Simulation summary

Calculations on zinc blende CdS (F-43m) ([110] axis strained uniaxially by +2%) with optB88-vdW yield a directionally averaged hole effective mass (harmonic mean) of 0.263 mₑ, an E(ε) − E(0) of 1.401 meV/atom and an axial stress under uniaxial loading (tensile positive) of 0.852 GPa. As measured, unstrained CdS (P63mc) has a hole mass of 0.8 m_e (density-of-states).

With DFT-PBEsol, we obtain for SrPb2Te3 (P-3m1) a directionally averaged hole effective mass (harmonic mean) of 0.229 mₑ, a GH of 23.59 GPa, an E_VRH of 59.54 GPa, an elastic tensor component C11 of 71.17 GPa and an elastic tensor component C12 of 19.72 GPa.

Calculations on C24H28N2O4 (C2/c) with r²SCAN+D3(BJ) (remark: doubtful) yield a directionally averaged hole effective mass (harmonic mean) of 4.149 mₑ.

With DFT-PBEsol, we obtain for Mg2Cd5Te7 (R3m) ((0001)-plane biaxial strain: +2.25%) a directionally averaged hole effective mass (harmonic mean) of 0.219 mₑ, an E(ε) − E(0) of 6.950 meV/atom and an average in-plane stress (σxx + σyy)/2 (tensile > 0) of 1.506 GPa.

With DFT (LDA), we obtain for SO3 (P21/c) (under +6.75% shear between [001] and [010]) a directionally averaged hole effective mass (harmonic mean) of 3.593 mₑ.

Calculations on 1T-PtS2 with DFT-r2SCAN yield a directionally averaged hole effective mass (harmonic mean) of 0.560 mₑ.

With rev-vdW-DF2, we obtain for SeO2 (Pmc21) ((010)-plane biaxial strain: +1%) (remark: doubtful: it relaxed to a cell whose proportions differ from the given one's by over 8%) a directionally averaged hole effective mass (harmonic mean) of 2.635 mₑ, a median of the optical transition energies of 6.232 eV, an E(ε) − E(0) of 0.348 meV/atom and an average in-plane stress (σxx + σyy)/2 (tensile > 0) of 0.649 GPa.

Calculations on C4H10Cl2N10Zn (C2/c) with DFT-HSE06 (remark: doubtful) yield a directionally averaged hole effective mass (harmonic mean) of 9.232 mₑ.

Calculations on Mg4Zn4S7Se (P3m1) with DFT-PBEsol yield a directionally averaged hole effective mass (harmonic mean) of 0.635 mₑ.

With DFT-PBEsol, we obtain for NaBiW2S8 (C2/m) (remark: doubtful) a directionally averaged hole effective mass (harmonic mean) of 1.112 mₑ.

With DFT-r2SCAN, we obtain for C6H11NO2 (Pna21) (at 2 GPa) a directionally averaged hole effective mass (harmonic mean) of 1.850 mₑ.

Calculations on GeO2 (Pbca) with DFT-r2SCAN yield a directionally averaged hole effective mass (harmonic mean) of 3.658 mₑ.

With optB88-vdW, we obtain for C9H11ClN2O (P-1) (under 0.5 GPa) (remark: doubtful) a directionally averaged hole effective mass (harmonic mean) of 1.853 mₑ.

Calculations on CaPb2Te3 (Immm) (+1% [010] uniaxial strain, lateral dimensions fixed) with TASK yield a directionally averaged hole effective mass (harmonic mean) of 0.209 mₑ.

Calculations on BaLa2Nb2O9 (I4/mmm) with TASK (remark: doubtful) yield a directionally averaged hole effective mass (harmonic mean) of 2.411 mₑ.

With WC, we obtain for Au2HgSiS3Se (Cm) a directionally averaged hole effective mass (harmonic mean) of 0.433 mₑ.